Computed values

ZnY₅ (P4/mmm); SevenNet-0 (machine-learned potential); lowest optical-branch frequency at the BZ center (negative for an imaginary mode): 29.07 cm^-1
TaZrSeTe₃ (P3m1), (0001) biaxial strain, ε = +0.5%; rVV10; lowest optical-branch frequency at the BZ center (negative for an imaginary mode): 23.81 cm^-1
AgRhS2 (R-3m); HISS; lowest optical-branch frequency at the BZ center (negative for an imaginary mode): 68.22 cm^-1
GeSb₂Se₄ (R3̄m), at 1 gigapascals; LDA; lowest optical-branch frequency at the BZ center (negative for an imaginary mode): 46.63 cm^-1
La₄P₃Se (I4/mmm); SevenNet-0 (machine-learned potential); lowest optical-branch frequency at the BZ center (negative for an imaginary mode): 66.94 cm^-1
α-O, at 1.5 gigapascals; HSE06+D3(BJ); lowest optical-branch frequency at the BZ center (negative for an imaginary mode): 133.9 cm^-1
A15 AuTa₃ (Pm3̄n), (001) biaxial strain, ε = -0.5%; r²SCAN; lowest optical-branch frequency at the BZ center (negative for an imaginary mode): 74.89 cm^-1
quartz-type AlAsO₄, (0001) in-plane biaxial strain of +1.5%, no out-of-plane cell relaxation; PBEsol; lowest optical-branch frequency at the BZ center (negative for an imaginary mode): 44.77 cm^-1
Si-III, -1.5% [001] uniaxial strain; MACE-MPA-0 (machine-learned potential); lowest optical-branch frequency at the BZ center (negative for an imaginary mode): 114.9 cm^-1
AlB2-type VB2 (P6/mmm); SevenNet-l3i5 (machine-learned potential); lowest optical-branch frequency at the BZ center (negative for an imaginary mode): 313.8 cm^-1
HgSnCs₂Cl₆ (R3̄), in the unit cell of Cs₂SnHgBr₆; PBEsol; lowest optical-branch frequency at the BZ center (negative for an imaginary mode): -41.78 cm^-1
GaHf₂P (Cmcm); HSE06; lowest optical-branch frequency at the BZ center (negative for an imaginary mode): 58.29 cm^-1